Relaxed structures from a DFT study of Ru on Ge's site in Ge4SeS3 (P-1)

They can include metastable forms and reference structures, such as a clean host or a free molecule. Learned potentials proposed many of the starting structures, and made any amorphous part.

A periodic cell (Ge31RuS24Se8, charge -3, atomic moments summing to 0.8 μB), relaxed in r2SCAN+rVV10 with forces of up to 0.17 eV/Å left:
64
Lattice="2.3529 -11.3034 -0.0003 -11.5463 -0.0593 -0.0006 -3.515 2.8268 -10.6645" pbc="T T T"
Ge -6.848 -7.445 -9.453
Ge -7.986 -1.844 -9.406
Ge -11.45 1.007 -9.397
Ge -4.439 -4.668 -9.253
Ge -13.679 -1.928 -9.297
Ge -5.626 1.064 -9.346
Ge -1.141 -7.075 -9.195
S -9.218 -7.873 -9.105
S -6.905 -5.037 -9.117
Ge -10.602 -4.677 -9.108
S -4.547 -2.229 -9.073
S -13.811 0.557 -9.098
S -8.031 0.595 -9.058
S -3.456 -7.819 -9.01
S -10.371 -2.237 -9.029
S -1.275 -4.872 -8.142
Se -6.364 -7.865 -6.959
S -9.663 -5.08 -6.963
S -5.092 0.603 -7.009
S -10.924 0.674 -7.033
Se -0.52 -7.867 -6.912
S -4.246 -4.963 -6.903
Se -7.447 -2.224 -6.918
Se -1.72 -1.968 -6.791
Ge -9.572 -7.481 -6.699
Ge -7.232 -4.755 -6.711
Ge -4.934 -1.801 -6.722
Ge -10.743 -1.72 -6.659
Ge -8.56 0.948 -6.695
Ge -2.691 0.902 -6.705
Ge -3.899 -7.297 -6.635
Ru -2.024 -4.328 -5.763
Ge -11.443 -3.943 -4.722
Ge -1.748 -6.342 -4.48
Ge -9.99 -9.467 -3.97
Ge -4.026 -9.516 -4.006
Ge -5.525 -3.805 -3.982
Ge -3.154 -0.942 -3.994
Ge -7.743 -6.759 -3.948
Se -10.844 -6.405 -3.876
Ge -8.826 -1.357 -3.94
Se -5.241 -6.348 -3.771
S -3.064 -3.408 -3.84
S -7.585 -9.177 -3.71
S -1.716 -9.233 -3.724
Se -12.175 -0.681 -3.744
Se -6.339 -0.737 -3.718
S -8.465 -3.638 -3.603
S -2.31 -6.228 -1.902
S -0.11 -3.484 -1.923
S -4.607 -9.162 -1.654
S 1.104 -9.065 -1.605
S -8.087 -6.388 -1.566
S -5.684 -3.546 -1.563
S -9.263 -0.743 -1.617
S -3.455 -0.681 -1.585
Ge -2.387 -3.885 -1.471
Ge -7.029 -9.6 -1.377
Ge -1.293 -9.5 -1.427
Ge -10.537 -6.662 -1.39
Ge -4.608 -6.721 -1.345
Ge -8.135 -3.937 -1.328
Ge -0.117 -1.172 -1.309
Ge -5.8 -1.137 -1.244

A periodic cell (Ge31RuS24Se8), relaxed in r2SCAN+rVV10 with forces of up to 0.17 eV/Å left:
64
Lattice="2.3529 -11.3034 -0.0003 -11.5463 -0.0593 -0.0006 -3.515 2.8268 -10.6645" pbc="T T T"
Ru -12.824 -7.264 -10.248
Ge -10.37 -4.649 -9.461
Ge -5.687 1.106 -9.462
Ge -6.726 -7.462 -9.431
Ge -13.722 -1.914 -9.398
Ge -7.99 -1.818 -9.415
S -3.427 -7.799 -9.295
S -12.742 -5.031 -9.296
Ge -4.494 -4.631 -9.337
Ge -11.317 0.903 -9.324
S -9.05 -7.959 -9.121
S -6.876 -5.047 -9.057
S -10.37 -2.235 -9.089
S -4.573 -2.211 -9.066
S -13.729 0.482 -9.136
S -8.053 0.6 -9.095
Se -0.582 -7.771 -7.801
S -9.798 -5.066 -7.119
S -5.134 0.678 -7.122
S -3.937 -5.053 -7.017
S -10.853 0.563 -6.958
Se -6.201 -7.86 -6.941
Ge -9.794 -7.481 -6.904
Ge -3.657 -7.461 -6.862
Se -7.479 -2.193 -6.923
Se -1.686 -2.211 -6.916
Ge -2.766 1.184 -6.91
Ge -1.54 -4.783 -6.841
Ge -7.424 -4.742 -6.722
Ge -10.726 -1.855 -6.714
Ge -4.957 -1.718 -6.728
Ge -8.456 0.932 -6.723
Ge -5.321 -3.853 -3.951
Ge -8.843 -1.151 -3.991
Ge -7.737 -6.824 -3.88
Ge -2.009 -6.676 -3.867
Ge -3.053 -1.049 -3.919
Ge -9.92 -9.527 -3.802
Ge -4.27 -9.47 -3.844
Ge -11.15 -3.825 -3.847
Se -11.029 -6.371 -3.653
Se -5.221 -6.391 -3.697
Se -6.35 -0.703 -3.712
S -1.89 -9.072 -3.557
S -8.746 -3.541 -3.628
S -2.946 -3.454 -3.608
Se -12.116 -0.695 -3.471
S -7.599 -9.201 -3.382
S -5.799 -3.529 -1.588
S -9.158 -0.786 -1.565
S -3.523 -0.644 -1.575
S -8.11 -6.318 -1.547
S -2.383 -6.261 -1.511
S -4.805 -9.175 -1.439
S 1.092 -9.103 -1.418
S -0.053 -3.34 -1.438
Ge -8.188 -3.909 -1.269
Ge -1.352 -9.542 -1.179
Ge -4.782 -6.723 -1.176
Ge -2.456 -3.817 -1.222
Ge -5.87 -1.114 -1.222
Ge 1.058 -6.623 -1.127
Ge -7.156 -9.796 -1.046
Ge -11.461 -0.961 -0.999

A periodic cell (Ge31RuS24Se8, charge +2), relaxed in r2SCAN+rVV10 with forces of up to 0.23 eV/Å left:
64
Lattice="2.3529 -11.3034 -0.0003 -11.5463 -0.0593 -0.0006 -3.515 2.8268 -10.6645" pbc="T T T"
Ru -12.786 -7.334 -10.279
Ge -2.398 -1.767 -9.549
Ge -5.712 1.102 -9.463
Ge -6.663 -7.502 -9.43
S -12.612 -5.151 -9.363
Ge -10.196 -4.67 -9.436
Ge -4.535 -4.542 -9.409
Ge -7.987 -1.791 -9.431
Ge -11.312 0.86 -9.361
S -3.398 -7.806 -9.29
S -9 -8.001 -9.17
S -13.798 0.484 -9.231
S -6.838 -5.048 -9.098
S -10.328 -2.285 -9.067
S -4.672 -2.155 -9.08
S -8.087 0.616 -9.096
Se -0.525 -7.829 -7.792
Se -1.715 -2.237 -7.186
S -9.72 -5.127 -7.101
S -3.943 -5.044 -7.142
S -5.172 0.702 -7.102
S -10.897 0.542 -6.993
Se -6.197 -7.863 -6.936
Ge -9.719 -7.559 -6.938
Ge -3.649 -7.458 -6.886
Ge -1.559 -4.782 -6.948
Se -7.489 -2.204 -6.943
Ge -2.792 1.125 -6.926
Ge -7.347 -4.748 -6.728
Ge -10.778 -1.863 -6.727
Ge -4.998 -1.675 -6.669
Ge -8.488 0.916 -6.722
Ge -5.383 -3.837 -3.97
Ge -8.846 -1.159 -4.012
Ge -4.243 -9.445 -3.859
Ge -7.761 -6.837 -3.892
Ge -3.098 -0.986 -3.912
Ge -9.902 -9.466 -3.804
Ge -1.931 -6.665 -3.794
Ge -11.162 -3.852 -3.787
Se -5.257 -6.37 -3.675
S -3.008 -3.41 -3.66
Se -6.348 -0.691 -3.736
S -8.767 -3.55 -3.58
S -1.86 -9.045 -3.514
Se -12.14 -0.655 -3.526
S -7.575 -9.208 -3.417
Se -11.049 -6.301 -3.152
S -5.832 -3.509 -1.595
S -9.162 -0.816 -1.601
S -3.536 -0.611 -1.56
S -4.794 -9.176 -1.454
S -8.029 -6.331 -1.493
S -2.473 -6.2 -1.506
S -0.144 -3.289 -1.448
S 1.143 -9.119 -1.339
Ge -8.18 -3.919 -1.252
Ge -2.579 -3.749 -1.28
Ge -4.813 -6.726 -1.16
Ge -5.899 -1.077 -1.243
Ge -7.11 -9.833 -1.091
Ge -1.362 -9.515 -1.14
Ge -11.483 -0.969 -1.083
Ge -10.207 -6.809 -0.728

A periodic cell (Ge31RuS24Se8, charge +2, atomic moments summing to 1.6 μB), relaxed in r2SCAN+rVV10 with forces of up to 0.10 eV/Å left:
64
Lattice="2.3529 -11.3034 -0.0003 -11.5463 -0.0593 -0.0006 -3.515 2.8268 -10.6645" pbc="T T T"
Ge -7.052 -7.272 -9.66
Ge -2.432 -1.624 -9.633
Ge -4.546 -4.606 -9.507
Ge -8 -1.817 -9.432
Ge -10.164 -4.74 -9.33
Ge -5.608 0.928 -9.319
Ge -11.568 1.074 -9.341
S -2.967 -7.991 -9.103
S -12.442 -5.501 -9.1
S -6.936 -4.953 -9.107
S -10.367 -2.308 -9.108
S -4.691 -2.195 -9.121
S -8.02 0.61 -9.096
Ru -12.137 -7.856 -9.019
S -9.607 -7.848 -8.956
S -13.969 0.941 -8.966
Se -6.327 -7.81 -7.209
S -3.919 -5.066 -7.155
Se -1.764 -2.17 -7.155
S -10.945 0.605 -7.048
Ge -3.813 -7.446 -6.889
S -9.688 -5.049 -6.924
Ge -1.582 -4.697 -6.86
Se -7.513 -2.182 -6.924
S -5.16 0.551 -6.923
Ge -10.813 -1.814 -6.785
Ge -8.564 0.995 -6.767
Se -0.588 -7.814 -6.672
Ge -7.312 -4.693 -6.678
Ge -5.006 -1.861 -6.696
Ge -9.589 -7.388 -6.535
Ge -2.848 0.891 -6.544
Ge -9.939 -9.502 -3.958
Ge -4.155 -9.506 -3.964
Ge -7.695 -6.779 -3.967
Ge -5.314 -3.84 -3.998
Ge -8.814 -1.141 -4.017
Ge -3.066 -1.075 -3.976
Ge -11.082 -3.838 -3.931
Ge -1.974 -6.656 -3.847
Se -5.179 -6.379 -3.809
S -7.564 -9.165 -3.679
S -2.941 -3.463 -3.687
Se -12.117 -0.725 -3.743
Se -6.313 -0.725 -3.739
S -1.811 -9.08 -3.579
Se -10.987 -6.35 -3.633
S -8.709 -3.536 -3.646
S -9.223 -0.689 -1.65
S -4.696 -9.147 -1.587
S 1.122 -9.121 -1.579
S -8.065 -6.36 -1.6
S -5.777 -3.532 -1.616
S -3.45 -0.656 -1.623
S -2.353 -6.259 -1.52
S -0.043 -3.384 -1.541
Ge -7.068 -9.583 -1.334
Ge -1.229 -9.575 -1.268
Ge -4.76 -6.701 -1.275
Ge -8.156 -3.918 -1.297
Ge -2.455 -3.805 -1.286
Ge -5.842 -1.122 -1.263
Ge -11.588 -1.027 -1.274
Ge -10.408 -6.785 -1.203

A periodic cell (Ge31RuS24Se8, charge -2), relaxed in r2SCAN+rVV10 with forces of up to 0.20 eV/Å left:
64
Lattice="2.3529 -11.3034 -0.0003 -11.5463 -0.0593 -0.0006 -3.515 2.8268 -10.6645" pbc="T T T"
Ru -12.808 -7.14 -10.254
Ge -5.689 1.056 -9.483
Ge -6.702 -7.445 -9.417
Ge -10.41 -4.548 -9.432
Ge -13.627 -1.949 -9.366
Ge -7.979 -1.755 -9.429
S -3.426 -7.831 -9.29
Ge -4.438 -4.654 -9.336
Ge -11.309 0.966 -9.329
S -9.038 -7.899 -9.115
S -6.841 -5.029 -9.052
S -12.742 -4.762 -9.137
S -4.494 -2.236 -9.072
S -13.701 0.544 -9.121
S -8.062 0.658 -9.074
S -10.333 -2.13 -9.042
Se -0.571 -7.651 -7.797
S -9.753 -5.008 -7.101
S -5.076 0.664 -7.129
S -3.897 -5.057 -7.01
Se -6.18 -7.816 -6.915
Ge -3.608 -7.469 -6.879
Ge -9.78 -7.428 -6.896
Se -7.438 -2.15 -6.943
S -10.834 0.661 -6.941
Ge -2.734 1.267 -6.909
Ge -1.507 -4.643 -6.764
Se -1.684 -2.049 -6.844
Ge -7.386 -4.693 -6.72
Ge -10.712 -1.739 -6.655
Ge -4.906 -1.724 -6.738
Ge -8.443 0.986 -6.694
Ge -7.802 -6.828 -3.874
Ge -2.035 -6.782 -3.925
Ge -11.177 -3.956 -3.934
Ge -5.325 -3.84 -3.936
Ge -8.947 -1.094 -3.873
Ge -2.992 -1.076 -3.916
Ge -9.958 -9.65 -3.81
Ge -4.3 -9.485 -3.824
Se -11.032 -6.551 -3.838
Se -5.277 -6.38 -3.699
S -8.756 -3.518 -3.681
Se -6.395 -0.701 -3.744
S -1.907 -9.156 -3.6
S -2.945 -3.502 -3.645
S -7.653 -9.204 -3.389
Se -12.111 -0.787 -3.405
S -2.404 -6.38 -1.565
S -8.214 -6.27 -1.573
S 0.027 -3.783 -1.621
S -5.832 -3.498 -1.59
S -3.538 -0.676 -1.568
S -9.128 -0.771 -1.495
S -4.844 -9.149 -1.442
S 1.066 -9.088 -1.432
Ge 0.908 -6.532 -1.301
Ge -2.296 -3.935 -1.295
Ge -8.258 -3.849 -1.335
Ge -5.901 -1.077 -1.261
Ge -1.334 -9.579 -1.205
Ge -4.794 -6.755 -1.195
Ge -7.293 -9.836 -1.031
Ge -0.006 -0.774 -0.571

A periodic cell (Ge31RuS24Se8, charge -2, atomic moments summing to 1.5 μB), relaxed in r2SCAN+rVV10 with forces of up to 0.13 eV/Å left:
64
Lattice="2.3529 -11.3034 -0.0003 -11.5463 -0.0593 -0.0006 -3.515 2.8268 -10.6645" pbc="T T T"
Ru -1.36 -7.132 -10.231
Ge -10.383 -4.604 -9.453
Ge -5.72 1.114 -9.47
Ge -6.713 -7.484 -9.411
Ge -13.694 -1.93 -9.392
Ge -8.003 -1.808 -9.433
Ge -4.462 -4.665 -9.347
Ge -11.344 0.93 -9.346
S -3.55 -7.835 -9.205
S -12.736 -4.893 -9.205
S -9.072 -7.938 -9.114
S -6.851 -5.059 -9.059
S -10.372 -2.195 -9.066
S -4.549 -2.242 -9.071
S -13.744 0.505 -9.138
S -8.089 0.598 -9.087
Se -0.624 -7.736 -7.779
S -9.765 -5.057 -7.109
S -5.124 0.644 -7.125
S -3.916 -5.074 -7.021
S -10.876 0.59 -6.957
Se -6.277 -7.858 -6.901
Ge -9.822 -7.473 -6.888
Se -7.471 -2.193 -6.937
Se -1.702 -2.144 -6.882
Ge -2.769 1.199 -6.905
Ge -3.709 -7.493 -6.822
Ge -1.519 -4.731 -6.81
Ge -7.401 -4.736 -6.718
Ge -10.74 -1.813 -6.683
Ge -4.951 -1.741 -6.732
Ge -8.488 0.935 -6.705
Ge -1.936 -6.742 -3.959
Ge -4.162 -9.455 -3.883
Ge -7.73 -6.861 -3.87
Ge -11.177 -3.886 -3.874
Ge -5.327 -3.861 -3.928
Ge -8.937 -1.064 -3.866
Ge -3.027 -1.063 -3.895
Ge -9.896 -9.565 -3.798
Se -10.962 -6.461 -3.795
S -1.738 -9.134 -3.71
Se -5.209 -6.389 -3.703
S -8.772 -3.489 -3.655
Se -6.388 -0.703 -3.74
S -2.955 -3.48 -3.62
Se -12.121 -0.728 -3.399
S -7.603 -9.194 -3.318
S -4.51 -9.195 -1.555
S -8.152 -6.277 -1.565
S -2.297 -6.339 -1.589
S -0.014 -3.617 -1.55
S -5.836 -3.508 -1.584
S -3.559 -0.626 -1.574
S -9.165 -0.758 -1.471
S 1.049 -9.069 -1.428
Ge -1.396 -9.497 -1.298
Ge 0.994 -6.574 -1.255
Ge -8.242 -3.865 -1.316
Ge -2.331 -3.916 -1.27
Ge -5.911 -1.077 -1.263
Ge -4.653 -6.863 -1.227
Ge -7.286 -9.77 -0.824
Ge -11.495 -0.811 -0.78

A periodic cell (Ge31RuS24Se8, charge -1, atomic moments summing to 0.8 μB), relaxed in r2SCAN+rVV10 with forces of up to 0.14 eV/Å left:
64
Lattice="2.3529 -11.3034 -0.0003 -11.5463 -0.0593 -0.0006 -3.515 2.8268 -10.6645" pbc="T T T"
Ru -12.829 -7.197 -10.235
Ge -5.685 1.103 -9.491
Ge -6.715 -7.46 -9.423
Ge -10.385 -4.594 -9.441
Ge -13.687 -1.929 -9.399
Ge -7.974 -1.805 -9.425
S -3.441 -7.809 -9.286
Ge -4.462 -4.648 -9.338
Ge -11.311 0.934 -9.339
S -12.723 -4.882 -9.211
S -9.049 -7.932 -9.115
S -6.853 -5.046 -9.053
S -10.342 -2.184 -9.066
S -4.541 -2.229 -9.069
S -13.72 0.509 -9.15
S -8.038 0.615 -9.099
Se -0.579 -7.709 -7.794
S -9.769 -5.044 -7.106
S -5.11 0.662 -7.145
S -3.909 -5.061 -7.015
S -10.84 0.604 -6.96
Se -6.191 -7.851 -6.931
Ge -9.786 -7.46 -6.893
Ge -3.633 -7.47 -6.861
Se -7.456 -2.182 -6.932
Se -1.685 -2.121 -6.887
Ge -2.759 1.221 -6.93
Ge -1.513 -4.7 -6.808
Ge -7.399 -4.728 -6.717
Ge -10.72 -1.805 -6.688
Ge -4.933 -1.728 -6.734
Ge -8.445 0.946 -6.72
Ge -7.769 -6.831 -3.883
Ge -2.018 -6.743 -3.905
Ge -11.188 -3.911 -3.878
Ge -5.329 -3.848 -3.947
Ge -8.913 -1.127 -3.924
Ge -3.011 -1.072 -3.906
Ge -9.932 -9.605 -3.793
Ge -4.287 -9.484 -3.832
Se -11.026 -6.489 -3.764
Se -5.248 -6.387 -3.7
S -8.768 -3.533 -3.658
Se -6.386 -0.707 -3.725
S -1.895 -9.13 -3.591
S -2.954 -3.486 -3.624
S -7.623 -9.204 -3.375
Se -12.11 -0.75 -3.385
S -8.163 -6.296 -1.569
S -5.822 -3.522 -1.592
S -3.538 -0.659 -1.571
S -2.389 -6.344 -1.546
S -0.022 -3.612 -1.54
S -9.144 -0.773 -1.516
S -4.823 -9.17 -1.436
S 1.077 -9.09 -1.414
Ge -8.231 -3.881 -1.314
Ge -2.355 -3.898 -1.261
Ge -1.357 -9.559 -1.201
Ge -4.779 -6.748 -1.19
Ge 0.982 -6.59 -1.239
Ge -5.89 -1.105 -1.243
Ge -7.219 -9.801 -1.02
Ge -11.477 -0.877 -0.759

A periodic cell (Ge31RuS24Se8, charge +1, atomic moments summing to 0.7 μB), relaxed in r2SCAN+rVV10 with forces of up to 0.18 eV/Å left:
64
Lattice="2.3529 -11.3034 -0.0003 -11.5463 -0.0593 -0.0006 -3.515 2.8268 -10.6645" pbc="T T T"
Ru -12.803 -7.298 -10.261
Ge -5.695 1.104 -9.463
Ge -6.693 -7.483 -9.426
Ge -10.299 -4.653 -9.447
Ge -4.516 -4.59 -9.371
Ge -7.995 -1.806 -9.422
Ge -2.268 -1.811 -9.449
S -3.409 -7.801 -9.291
S -12.686 -5.075 -9.336
Ge -11.312 0.88 -9.338
S -13.759 0.486 -9.174
S -9.023 -7.983 -9.145
S -6.86 -5.05 -9.074
S -10.357 -2.256 -9.074
S -4.614 -2.184 -9.062
S -8.067 0.607 -9.096
Se -0.554 -7.787 -7.797
S -9.764 -5.093 -7.109
S -3.937 -5.051 -7.074
S -5.152 0.689 -7.111
Se -1.703 -2.22 -7.015
S -10.873 0.555 -6.971
Se -6.195 -7.862 -6.936
Ge -9.755 -7.515 -6.923
Ge -3.649 -7.461 -6.871
Ge -1.544 -4.785 -6.894
Se -7.486 -2.2 -6.935
Ge -2.781 1.167 -6.918
Ge -7.391 -4.745 -6.725
Ge -10.747 -1.856 -6.71
Ge -4.977 -1.7 -6.698
Ge -8.469 0.925 -6.721
Ge -5.351 -3.843 -3.968
Ge -8.845 -1.155 -4.004
Ge -4.254 -9.457 -3.855
Ge -7.749 -6.827 -3.897
Ge -1.982 -6.675 -3.851
Ge -3.077 -1.017 -3.917
Ge -9.91 -9.504 -3.807
Ge -11.159 -3.843 -3.836
Se -5.24 -6.377 -3.688
Se -6.352 -0.695 -3.72
S -8.76 -3.544 -3.612
S -2.979 -3.429 -3.629
S -1.874 -9.061 -3.54
Se -11.041 -6.348 -3.455
Se -12.13 -0.679 -3.5
S -7.588 -9.204 -3.406
S -5.819 -3.518 -1.598
S -9.163 -0.799 -1.586
S -3.53 -0.628 -1.57
S -4.801 -9.176 -1.451
S -8.073 -6.323 -1.534
S -2.424 -6.231 -1.519
S -0.095 -3.321 -1.457
S 1.121 -9.124 -1.383
Ge -8.188 -3.913 -1.267
Ge -2.512 -3.788 -1.251
Ge -1.353 -9.529 -1.16
Ge -4.795 -6.723 -1.169
Ge -5.884 -1.098 -1.231
Ge -7.134 -9.812 -1.076
Ge -11.473 -0.975 -1.043
Ge -10.358 -6.75 -0.944

A periodic cell (Ge31RuS24Se8), relaxed in r2SCAN+rVV10 with forces of up to 0.15 eV/Å left:
64
Lattice="2.3529 -11.3034 -0.0003 -11.5463 -0.0593 -0.0006 -3.515 2.8268 -10.6645" pbc="T T T"
Ge -6.708 -7.211 -9.683
Ge -12.523 -7.454 -9.575
Ge -4.706 -4.773 -9.639
Ge -13.742 -1.899 -9.488
Ge -8.029 -1.786 -9.461
Ge -5.674 0.942 -9.526
Ge -10.268 -4.639 -9.387
Ge -11.363 0.983 -9.449
S -3.395 -7.871 -9.273
S -9.042 -7.868 -9.233
S -4.587 -2.344 -9.236
S -13.767 0.551 -9.162
S -12.635 -5.055 -9.089
S -7.021 -4.918 -9.107
S -10.396 -2.221 -9.098
S -8.065 0.622 -9.123
S -4.015 -5.08 -7.315
Se -6.291 -7.777 -7.206
S -10.891 0.616 -7.069
S -5.088 0.58 -7.147
Se -0.493 -7.848 -7.046
S -9.768 -5.072 -7.031
Se -1.745 -2.167 -6.97
Se -7.507 -2.127 -6.964
Ge -3.829 -7.418 -6.887
Ge -9.523 -7.49 -6.829
Ge -1.679 -4.703 -6.767
Ge -4.965 -1.83 -6.844
Ge -2.715 0.936 -6.813
Ge -8.515 1.019 -6.777
Ge -7.41 -4.65 -6.685
Ge -10.771 -1.792 -6.736
Ge -11.153 -3.918 -3.959
Ge -5.393 -3.786 -3.96
Ge -7.807 -6.719 -3.941
Ge -8.86 -1.06 -3.947
Ge -10.112 -9.515 -3.795
Se -5.263 -6.336 -3.81
Ge -3.145 -0.944 -3.811
Ge -3.895 -9.453 -3.725
Ge -1.932 -6.976 -3.704
Se -10.983 -6.449 -3.651
S -8.769 -3.485 -3.674
S -3.027 -3.382 -3.652
Se -12.153 -0.74 -3.739
Se -6.33 -0.696 -3.666
S -7.715 -9.109 -3.643
S -1.735 -9.159 -2.742
S -4.796 -9.081 -1.555
S -8.116 -6.298 -1.573
S -5.847 -3.503 -1.587
S -0.072 -3.489 -1.611
S -9.277 -0.657 -1.601
S -2.451 -6.177 -1.525
S 1.143 -9.189 -1.356
S -3.428 -0.684 -1.374
Ge -7.138 -9.541 -1.294
Ge -4.839 -6.636 -1.311
Ge -8.242 -3.877 -1.316
Ge -2.492 -3.781 -1.311
Ge -11.636 -1.135 -1.279
Ge 1.081 -6.787 -1.167
Ge -5.785 -1.088 -1.189
Ru -1.025 -9.751 -0.455

A periodic cell (Ge31RuS24Se8, charge +2), relaxed in r2SCAN+rVV10 with forces of up to 0.18 eV/Å left:
64
Lattice="2.3529 -11.3034 -0.0003 -11.5463 -0.0593 -0.0006 -3.515 2.8268 -10.6645" pbc="T T T"
Ge -5.939 1.099 -9.903
Ge -12.509 -7.479 -9.589
Ge -6.752 -7.169 -9.64
Ge -4.69 -4.768 -9.585
Ge -8.041 -1.77 -9.494
Ge -11.329 0.996 -9.45
Ge -10.235 -4.672 -9.363
Ge -13.624 -1.96 -9.435
S -3.443 -7.836 -9.338
S -9.058 -7.861 -9.219
S -4.499 -2.39 -9.237
S -13.677 0.495 -9.155
S -8.136 0.636 -9.178
S -12.618 -5.086 -9.108
S -7.021 -4.886 -9.069
S -10.368 -2.234 -9.099
S -5.097 0.53 -7.63
S -3.997 -5.106 -7.285
Se -6.322 -7.765 -7.173
Se -0.519 -7.877 -7.071
S -10.843 0.598 -7.072
S -9.771 -5.075 -7.007
Se -7.478 -2.113 -7.028
Ge -3.863 -7.457 -6.865
Se -1.681 -2.201 -6.919
Ge -4.955 -1.779 -6.923
Ge -2.836 0.921 -6.897
Ge -9.537 -7.507 -6.813
Ge -1.642 -4.754 -6.775
Ge -8.48 1.034 -6.761
Ge -7.411 -4.638 -6.656
Ge -10.705 -1.808 -6.727
Ge -11.135 -3.957 -4
Ge -7.784 -6.72 -3.943
Ge -5.301 -3.777 -3.936
Ge -8.928 -1.055 -3.933
Ge -10.119 -9.527 -3.784
Se -5.224 -6.31 -3.78
Ge -3.972 -9.393 -3.692
Ge -1.911 -6.916 -3.702
Se -10.947 -6.477 -3.663
S -8.774 -3.48 -3.673
Ge -3.13 -0.973 -3.705
Se -6.406 -0.642 -3.675
S -7.714 -9.121 -3.639
Se -12.159 -0.762 -3.601
S -2.97 -3.38 -3.353
S -1.79 -9.102 -2.758
S -8.086 -6.313 -1.577
S -5.898 -3.463 -1.617
S 0.026 -3.545 -1.575
S -9.31 -0.667 -1.553
S -4.847 -9.048 -1.501
S 1.119 -9.185 -1.37
S -2.391 -6.191 -1.436
Ge -7.197 -9.516 -1.287
Ge -4.85 -6.603 -1.277
Ge -8.255 -3.904 -1.317
S -3.558 -0.586 -1.312
Ge -10.441 -6.852 -1.164
Ge -11.596 -1.223 -1.188
Ge -5.955 -1.079 -1.2
Ge -2.272 -3.882 -1.132
Ru -1.061 -9.698 -0.43

A periodic cell (Ge31RuS24Se8, charge -2), relaxed in r2SCAN+rVV10 with forces of up to 0.14 eV/Å left:
64
Lattice="2.3529 -11.3034 -0.0003 -11.5463 -0.0593 -0.0006 -3.515 2.8268 -10.6645" pbc="T T T"
Ge -6.601 -7.276 -10.096
Ge -4.752 -4.902 -9.651
Ge -2.232 -1.854 -9.456
Ge -5.717 0.955 -9.471
Ge -12.441 -7.578 -9.375
Ge -7.977 -1.83 -9.395
Ge -11.531 1.127 -9.389
Ge -10.205 -4.717 -9.314
S -3.381 -7.882 -9.238
S -7.054 -4.885 -9.151
S -4.572 -2.362 -9.207
S -9.507 -7.876 -9.056
S -12.589 -5.145 -9.053
S -10.349 -2.265 -9.086
S -13.895 0.507 -9.104
S -8.09 0.589 -9.087
Se -6.383 -7.784 -7.284
S -4.028 -5.124 -7.299
S -5.164 0.542 -7.091
S -9.77 -5.09 -6.967
Se -1.725 -2.209 -6.952
S -10.941 0.604 -7.045
Ge -3.955 -7.467 -6.856
Se -7.492 -2.168 -6.905
Se -0.685 -7.877 -6.829
Ge -1.685 -4.755 -6.761
Ge -7.363 -4.742 -6.769
Ge -4.97 -1.87 -6.836
Ge -8.57 1.083 -6.753
Ge -9.657 -7.548 -6.745
Ge -10.758 -1.796 -6.748
Ge -2.814 0.9 -6.743
Ge -7.697 -6.706 -3.991
Ge -5.351 -3.76 -3.966
Ge -9.949 -9.464 -3.866
Ge -11.124 -3.889 -3.928
Ge -8.871 -1.037 -3.918
Se -5.176 -6.3 -3.826
Ge -3.174 -0.897 -3.753
Ge -3.811 -9.418 -3.711
S -7.512 -9.108 -3.714
Ge -1.873 -6.956 -3.695
Se -12.171 -0.709 -3.717
Se -10.937 -6.406 -3.635
S -8.746 -3.46 -3.63
S -2.998 -3.352 -3.646
Se -6.355 -0.662 -3.649
S -1.622 -9.136 -2.735
S -4.741 -9.04 -1.559
S -8.017 -6.278 -1.605
S -5.794 -3.505 -1.581
S -0.065 -3.456 -1.587
S -9.305 -0.607 -1.57
S 1.403 -9.154 -1.5
S -2.408 -6.159 -1.517
Ge -7.167 -9.464 -1.326
Ge -4.793 -6.613 -1.299
Ge -8.183 -3.887 -1.276
Ge -2.483 -3.758 -1.29
S -3.473 -0.694 -1.345
Ge -10.361 -6.9 -1.167
Ge -11.661 -1.091 -1.249
Ge -5.851 -1.108 -1.152
Ru -0.925 -9.706 -0.419

A periodic cell (Ge31RuS24Se8, charge -2, atomic moments summing to 1.6 μB), relaxed in r2SCAN+rVV10 with forces of up to 0.12 eV/Å left:
64
Lattice="2.3529 -11.3034 -0.0003 -11.5463 -0.0593 -0.0006 -3.515 2.8268 -10.6645" pbc="T T T"
Ge -6.594 -7.206 -9.942
Ge -4.667 -4.899 -9.877
Ge -12.477 -7.508 -9.425
Ge -7.985 -1.824 -9.405
Ge -2.349 -1.745 -9.439
Ge -5.626 0.909 -9.402
Ge -11.508 1.102 -9.409
S -3.368 -7.896 -9.263
Ge -10.226 -4.688 -9.346
S -7.009 -4.915 -9.207
S -9.347 -7.874 -9.126
S -12.599 -5.085 -9.077
S -10.367 -2.25 -9.097
S -4.659 -2.064 -9.137
S -13.875 0.615 -9.084
S -8.039 0.588 -9.106
S -4.018 -5.068 -7.368
Se -6.338 -7.78 -7.299
S -10.917 0.611 -7.064
S -9.72 -5.083 -7.008
Se -1.744 -2.151 -6.959
S -5.173 0.69 -7.005
Se -0.623 -7.789 -6.872
Ge -3.894 -7.393 -6.891
Se -7.495 -2.166 -6.929
Ge -9.602 -7.52 -6.804
Ge -7.313 -4.724 -6.807
Ge -1.724 -4.698 -6.774
Ge -10.774 -1.793 -6.759
Ge -4.96 -1.752 -6.816
Ge -8.547 1.062 -6.783
Ge -2.795 0.999 -6.721
Ge -7.753 -6.726 -3.968
Ge -11.156 -3.897 -3.953
Ge -5.37 -3.828 -3.995
Ge -8.868 -1.064 -3.943
Ge -3.16 -1.017 -3.856
Ge -10.038 -9.479 -3.838
Se -5.224 -6.358 -3.811
Ge -3.858 -9.462 -3.742
S -7.614 -9.116 -3.689
Ge -1.909 -6.986 -3.702
S -8.776 -3.483 -3.655
S -3 -3.467 -3.691
Se -12.168 -0.72 -3.74
Se -6.356 -0.699 -3.652
Se -10.975 -6.413 -3.641
S -1.678 -9.198 -2.78
S -4.761 -9.098 -1.562
S -8.068 -6.294 -1.59
S -5.836 -3.543 -1.613
S -0.093 -3.453 -1.605
S -9.305 -0.637 -1.597
S 1.285 -9.159 -1.451
S -2.423 -6.203 -1.516
S -3.418 -0.819 -1.467
Ge -7.144 -9.513 -1.306
Ge -4.801 -6.661 -1.281
Ge -8.218 -3.888 -1.29
Ge -2.509 -3.769 -1.31
Ge -11.676 -1.092 -1.271
Ge -10.41 -6.861 -1.156
Ge -5.753 -1.135 -1.176
Ru -0.951 -9.81 -0.485
